Computed values

Formula & Space group & Case & Theory & Remark & Surface energy [J/m2] \\
\hline
Ni$_5$ZnIn$_2$N$_2$(213) slab & I4/mmm & no spin & DFT-r2SCAN & - & 0.72 \\
Cs$_2$Rb$_2$PdTe$_2$Cl$_2$(021) slab & Cmcm & - & r2SCAN+rVV10 & may be polar & 0.41 \\
CaTa$_2$N$_2$(01$\bar{1}$8) slab & R$\bar{3}$m & - & DFT-r2SCAN & - & 1.72 \\
MgBeC & P63/mmc & (10-11) surface & DFT-r2SCAN & - & 1.56 \\
BaAu$_2$SnSe$_4$(001) slab & I222 & - & DFT-r2SCAN & - & 0.27 \\
K$_2$Ni$_2$Ti$_2$O$_7$(20$\bar{2}$1) slab & P$\bar{3}$1m & - & r2SCAN+U & perhaps lowered by a distortion & 0.67 \\
SrCu$_2$Si(001) slab & Pmmn & - & DFT-r2SCAN & - & 0.83 \\
K8HfNb7O24 & R3m & (11-20) surface & DFT-r2SCAN & - & 1.02 \\
TiTe5 & Cmcm & (010) surface & r2SCAN+D4 & - & 0.12 \\
ScHfOs$_2$(311) slab & Fm$\bar{3}$m & - & DFT-PBEsol & - & 2.70 \\
CdBe$_4$Te$_5$(301) slab & C2 & - & r2SCAN+rVV10 & - & 0.49 \\
LuCoScSbI$_2$(11$\bar{2}$0) slab & R3m & no spin & r2SCAN+rVV10 & - & 0.89 \\